DFT results

Formula, Method, Lattice thermal conductivity in its best direction at 300 K by the Boltzmann equation in r2SCAN [W/(m K)]
stannite CuZn2InS4, DFT-r2SCAN, 13.61